DFT results

With ωB97X-D3(BJ), we obtain for the transition state of the gas-phase silylation Rh(EtCp)(cod) + SiH4 → Rh(SiH3)(cod) + EtCpH (singlet path, step 1 of 2; EtCpH: 1-ethylcyclopentadiene, cod: 1,5-cyclooctadiene) a Rh-C distance (bond that the reaction breaks) of 2.14 Å, a Rh-C Mayer bond order (bond that the reaction breaks) of 0.88, a H-Si distance (bond that the reaction breaks) of 1.52 Å, a H-Si Mayer bond order (bond that the reaction breaks) of 0.65, a Rh-Si distance (bond that the reaction forms) of 2.75 Å and a Rh-Si Mayer bond order (bond that the reaction forms) of 0.33.